Computed values

| Crystal | Case | Theory | Remark | Quadrupole coupling eQVzz/h of ⁶⁹Ga [MHz] |
|---|---|---|---|---|
| wurtzite GaN | Ge-for-N substitution, charge +2, spin 3/2, about C3v symmetry, nucleus: Ga with 4 N at 1.92 to 1.96 Å, 5.0 Å from the atom with the most spin, mean of 6 alike | DD-PBE0 on HSE06 geometries | the sign means little, as η is near 1 | -11.3 |